Within ωB97X-D3(BJ), gaseous Ir(OH)2⁺ (singlet, cation of: dihydroxoiridium) is found to have a zero-point energy of 0.706 eV and a highest harmonic wavenumber of 3708 cm-1.
gaseous GaCl2(NEtMe)⁻ (doublet, anion of: dichloro(ethylmethylamido)gallium) was studied in ωB97X-D3(BJ), where its zero-point energy equals 3.045 eV.
Within ωB97X-D3(BJ), gaseous TeH(SiH3)⁻ (doublet, anion of: hydrido(silyl)tellurium) is found to have a zero-point energy of 0.760 eV, a lowest harmonic wavenumber of 128 cm-1 and a highest harmonic wavenumber of 2164 cm-1.
gaseous MnCp(OH) (name: (cyclopentadienyl)(hydroxo)manganese) was studied in ωB97X-D3(BJ), where its zero-point energy equals 2.605 eV.
gaseous PbOCl2⁻ (doublet, anion of: dichlorooxolead) was studied in ωB97X-D3(BJ), where its zero-point energy equals 0.078 eV.
gaseous Ti(OiPr)⁻ (triplet, anion of: isopropoxotitanium) was studied in ωB97X-D3(BJ), where its zero-point energy equals 2.643 eV.
gaseous TeH(SiMe3)⁺ (doublet, cation of: hydrido(trimethylsilyl)tellurium) was studied in ωB97X-D3(BJ), where its zero-point energy equals 3.228 eV.
Within ωB97X-D3(BJ), gaseous ZrCl3(O2CH) (name: trichloro(formato)zirconium) is found to have a zero-point energy of 0.756 eV, a lowest harmonic wavenumber of 33 cm-1 and a highest harmonic wavenumber of 3124 cm-1.
Within ωB97X-D3(BJ), gaseous AlMe2(OH) (name: hydroxodimethylaluminium) is found to have a zero-point energy of 2.314 eV.
gaseous YH3⁺ (doublet, rearranged, cation of: yttrium trihydride) was studied in ωB97X-D3(BJ), where its zero-point energy equals 0.488 eV.
Within ωB97X-D3(BJ), gaseous MoSF⁺ (triplet, cation of: fluorosulfidomolybdenum) is found to have a zero-point energy of 0.095 eV.
gaseous C2F3Br (name: bromotrifluoroethylene) was studied in ωB97X-D3(BJ), where its zero-point energy equals 0.541 eV, its lowest harmonic wavenumber equals 159 cm-1 and its highest harmonic wavenumber equals 1873 cm-1.
Within ωB97X-D3(BJ), gaseous TaI⁻ (quartet, anion of: tantalum monoiodide) is found to have a zero-point energy of 0.010 eV and a harmonic wavenumber of 154 cm-1.
gaseous Ta(SiMe3)Cl4⁺ (doublet, rearranged, cation of: tetrachloro(trimethylsilyl)tantalum) was studied in ωB97X-D3(BJ), where its zero-point energy equals 3.208 eV.
Within ωB97X-D3(BJ), gaseous IrCl⁻ (quartet, anion of: iridium monochloride) (remark: a ground state's spin is unsure) is found to have a zero-point energy of 0.016 eV and a harmonic wavenumber of 260 cm-1.
Within ωB97X-D3(BJ), gaseous Ga(CF3)3⁺ (doublet, cation of: tris(trifluoromethyl)gallium) is found to have a zero-point energy of 1.135 eV.